a-InGaZnO4, O atom (bonded to 1 In and 3 Ga at 1.87 to 2.21 Å), defect-free, quenched sample 4 | r2SCAN with semicore states (remark: such values missed their lab check; a learned potential made the glass) | quadrupole coupling C_Q of ¹⁷O 2.05 MHz